Simulation summary

| Crystal | Theory | Remark | Result |
|---|---|---|---|
| RhCl(PF3)2 + (CH3)2NNH2 → Rh(CH3N(CH3)NH)(PF3)2 + HCl (protonolysis, gas phase) | ωB97X-D3(BJ) | - | bond length r(Rh–Cl) (reactant 1, reacting bond) 2.26 Å; Mayer bond order of the reacting Rh-Cl bond in the first reactant 0.86; Hirshfeld atomic charge on rhodium in reactant 1 0.13 e; internuclear distance of the reacting H–N bond in the second reactant 1.01 Å; BO_Mayer(H–N) of the reacting bond in reactant 2 0.99 |
| reaction of RhCl3 with H2O2 to form Rh(OOH)Cl2 and HCl in the gas phase | ωB97X-D3(BJ) | a ground state's spin is unsure | bond length r(Rh–Cl) (reactant 1, reacting bond) 2.16 Å; Mayer bond order of the reacting Rh-Cl bond in the first reactant 1.09; Hirshfeld atomic charge on rhodium in reactant 1 0.47 e |